First-principles data

## a-Al<sub>2</sub>O<sub>3</sub>/a-InGa<sub>3</sub>Zn<sub>2</sub>O<sub>8</sub> interface with a nearby oxygen vacancy, distance to interface 2 = 3.9 Å, in a-InGa<sub>3</sub>Zn<sub>2</sub>O<sub>8</sub>, nearest neighbors 2 × Ga, 1 × Zn
DFT-HSE06 results
remark: one site in one model; shallow levels aren't counted; a lower structure may be missing
most stable defect charge state with the Fermi energy at the amorphous InGa<sub>3</sub>Zn<sub>2</sub>O<sub>8</sub> valence-band edge: 2 e
stable charge state at the CBM of amorphous InGa<sub>3</sub>Zn<sub>2</sub>O<sub>8</sub>: 0.00 e